Calculated properties

- Th3Si2 (#127): DFT-r2SCAN D(E) averaged from about 0.2 eV below to about 0.2 eV above E_F 0.793 states/eV per atom
- TiSi(1 0 0) slab (#65), thickness t = 5.5 Å: DFT (LDA) D(E) averaged from about 0.2 eV below to about 0.2 eV above E_F 0.973 states/eV per atom
- AlTa(0 1 0) slab (#65), thickness t = 19.0 Å: DFT-PBEsol D(E) averaged from about 0.2 eV below to about 0.2 eV above E_F 0.551 states/eV per atom
- MoSi2-type AlAu2(0 0 1) slab, thickness t = 13.1 Å: DFT-PBEsol D(E) averaged from about 0.2 eV below to about 0.2 eV above E_F 0.265 states/eV per atom
- ordered Zr0.5Ti0.5Si(1 0 0) slab (#31), thickness t = 7.5 Å: DFT-PBE D(E) averaged from about 0.2 eV below to about 0.2 eV above E_F 0.599 states/eV per atom
- InLi3(1 0 0) slab (#139), thickness t = 4.2 Å: DFT-r2SCAN D(E) averaged from about 0.2 eV below to about 0.2 eV above E_F 0.443 states/eV per atom
- ThReB4 (Cmmm), (010) surface, 14.3 Å film: DFT-PBEsol D(E) averaged from about 0.2 eV below to about 0.2 eV above E_F 0.359 states/eV per atom
- MoWN (#160): DFT-PBEsol D(E) averaged from about 0.2 eV below to about 0.2 eV above E_F 0.547 states/eV per atom, average band velocity magnitude at E_F 4.050 10⁵ m/s